Simulation summary

Task: estimate the anisotropic Eliashberg theory in PBEsol result for SrTl in #221.
Answer: superconducting critical temperature T$_c$ (anisotropic Migdal–Eliashberg) 1.0 K

Task: estimate the HSE06 result for CaHMnP in #129.
Answer: calculated electronic band gap 1.32 eV

Q: What does r2SCAN+rVV10 give for Si7AsH7 in P1?
A: The electron band mass is 0.44 m₀.

Q: What does HSE06 give for aluminum tantalate in #65?
A: The calculated electronic band gap is 3.49 eV.

Q: What does HSE06 give for GeLi$_2$Te$_3$ in #44?
A: The magnetic moment per atom is 0.00 μB per atom.

Task: estimate the r2SCAN result for ZnAsS3 in C2/m.
Answer: electron band mass 0.59 m₀

Q: What does r2SCAN give for LiMoN$_2$ in #160?
A: The ρ$_{calc}$ is 5.65 g/cm^3, the E$_{coh}$ per atom is 4.82 eV per atom and the total DOS at the Fermi energy is 0.59 per eV per atom.

Q: What does PBEsol give for As$_2$BaCu$_2$ in #164?
A: The average volume per atom is 21.4 Å3/atom.